First-principles data

With r2SCAN+rVV10, we obtain for a Bi dopant on a Zn site in magnesium zinc selenide (MgZnSe2) in P-4m2, no. 115 (ordered phase of the alloy) a Bi–Se nearest-neighbour bond length for charge 0 of 2.78 Å, a displacement of Bi from the lattice site in charge state 0 of 0.71 Å, a Bi–Se nearest-neighbour bond length for charge -1 of 2.82 Å and a displacement of Bi from the lattice site in charge state -1 of 0.91 Å.